First-principles data

crystal & symmetry & system & functional & remark & E_surf [J m-2] \\
\hline
Mg5Zn(11-20) surface & P-6m2, no. 187 & t_film = 4.7 Å & HSE06 & doubtful: it includes the strain energy of another functional's geometry & 0.79 \\
B2 DyCd(1 1 0) surface & - & t_film = 7.9 Å & MACE-MPA-0 (machine-learned potential) & - & 0.83 \\
BaZn2AsSb(1 0 0) surface & P4/nmm, no. 129 & t_film = 4.8 Å & r2SCAN+SOC & doubtful: it includes the strain energy of another functional's geometry & 0.48 \\
LaScCu4(10-10) surface & P6/mmm, no. 191 & t_film = 3.7 Å & HISS & doubtful: it includes the strain energy of another functional's geometry & 1.38 \\
LiZrPtGa(1 1 0) surface & F-43m, no. 216 & t_film = 4.4 Å & BEEF-vdW & doubtful: it includes the strain energy of another functional's geometry & 1.55 \\
Hf4MoPd & P4/mmm & (101) surface, 9.4 Å film & rMS-RPBEl & doubtful: it includes the strain energy of another functional's geometry & 2.13 \\
Mn2CoAl2B2(1 0 0) surface & Cmmm, no. 65 & t_film = 5.7 Å & PBEsol & - & 3.34 \\
Fe2Pd6Ag & C2/m & (100) surface, 8.1 Å film & HSE12s & doubtful: it includes the strain energy of another functional's geometry & 1.55 \\
Mn2Ge(10-10) surface & P63/mmc, no. 194 & t_film = 10.7 Å & HISS & doubtful: it includes the strain energy of another functional's geometry & 0.41 \\
ScRuNiZn & F-43m & (110) surface, 6.4 Å film & HSE06 & doubtful: it includes the strain energy of another functional's geometry & 1.77 \\
NaCl-type AgF(0 0 1) surface & - & t_film = 9.8 Å & rev-vdW-DF2 & doubtful: it includes the strain energy of another functional's geometry & 0.43 \\
Nb8Mn(1 0 0) surface & I4/mmm, no. 139 & t_film = 4.8 Å & r2SCAN & - & 2.45 \\
Ti2Te(0 0 1) surface & C2/m, no. 12 & t_film = 9.4 Å & PBEsol & - & 0.62 \\
Au6Cu5(0 0 1) surface & Immm, no. 71 & t_film = 5.9 Å & EAM (force field) & - & 1.33 \\
Cs2OsO2Cl4(1 0 0) surface & I4/mmm, no. 139 & t_film = 14.4 Å & HSE06 & - & 0.09 \\
Rb2TeO2F4 & I4/m & (101) surface, 15.3 Å film & r2SCAN+D4 & - & 0.16 \\